Simulation summary

Ge3PS4Y8 in R-3m, no. 166 was studied in r²SCAN, where its modulus of rigidity equals 54.8 GPa, its Young's modulus (Y) equals 134 GPa, its Poisson's ratio (μ) equals 0.22, its density equals 4.86 g/cc, its bulk modulus equals 79.3 GPa and its universal anisotropy equals 0.36. intermetallic La2PtAl6 in P-3m1, no. 164 was studied in r²SCAN, where its volume-normalised absorption cross-section of a small spherical particle in water over 400–700 nm equals 14 μm²/μm³ and its volume-normalised absorption cross-section of a small spherical particle in water over 700–1350 nm equals 4.7 μm²/μm³. Within r²SCAN, VFeNiRh in Pmmm is found to have a theoretical band gap of 0.00 eV. Within r²SCAN, intermetallic WFe4Al in F-43m, no. 216 is found to have an ε″ (interband, 0.5 eV) of 68, an ε″ (interband, 0.75 eV) of 74, an ε″ (interband, 1 eV) of 44, an ε″ (interband, 1.25 eV) of 36, an ε″ (interband, 1.5 eV) of 35 and an ε″ (interband, 2 eV) of 26. (H3O)Sc(H5O2)F5·2H2O in Pc, no. 7 was studied in HSE, where its theoretical band gap equals 8.29 eV. Within r²SCAN+rVV10, dithallium tritelluride in Cc, no. 9 is found to have a mean atoms-in-molecules (AIM) charge on Tl of 0.46 e and a mean atoms-in-molecules (AIM) charge on Te of -0.30 e. intermetallic Ca3Au6Zn5 in Pmmn, no. 59 was studied in r²SCAN, where its per-atom electron population of the occupied Au(5d) states equals 9.8, its occupied Au 5d band centre relative to E_F equals -4.82 eV, its per-atom electron population of the occupied Zn(3d) states equals 10 and its occupied Zn 3d band centre relative to E_F equals -7.56 eV. Within r²SCAN+rVV10, GdKSSe in R3m, no. 160 is found to have a ΔH_f of -2.09 eV per atom. Within HSE, the rubidium sodium zinc fluoride Rb4NaZn3F12 in Im-3m, no. 229 is found to have a theoretical bandgap E_g for a single spin orientation of 7.78 eV. Within r²SCAN, B2C3Th2 in Pnnm, no. 58 is found to have a N_6d(E_F) of Th in states/(eV·Th atom) of 0.18, a N_5f(E_F) of Th in states/(eV·Th atom) of 0.12, a N_2p(E_F) of B in states/(eV·B atom) of 0.12 and a N_2p(E_F) of C in states/(eV·C atom) of 0.12. the copper titanium vanadium sulfide CuTiVS4 in Pmma, no. 51 was studied in r²SCAN, where its N_3d(E_F) of Cu in states/(eV·Cu atom) equals 0.14, its N_3d(E_F) of Ti in states/(eV·Ti atom) equals 0.26, its N_3d(E_F) of V in states/(eV·V atom) equals 0.85 and its N_3p(E_F) of S in states/(eV·S atom) equals 0.13. BaRh2Ga3 in Cmcm was studied in r²SCAN, where its ε″ (interband, 0.5 eV) equals 57, its ε″ (interband, 0.75 eV) equals 58, its ε″ (interband, 1 eV) equals 39, its ε″ (interband, 1.25 eV) equals 26, its ε″ (interband, 1.5 eV) equals 21 and its ε″ (interband, 2 eV) equals 14.